| Formula | Case | Functional | Remark | C 1s core-electron binding energy (CEBE) from the adsorbate-free substrate's vacuum level on a scale anchored to one measured line [eV] |
|---|---|---|---|---|
| α-cristobalite SiO2(101) with 4.9 Si-CH3 per nm² | C atom (in C5H8O2; bonded to O and 2 C, and to C of the surface) of reacted acetylacetone (enol) (turned into C6H11O2 (with CH3 from the slab, on Si)), coverage 0.61 per nm² | r2SCAN ΔSCF on r2SCAN+rVV10 geometries | its lab check passed, but had no case like this; other products may be lower | 291.65 |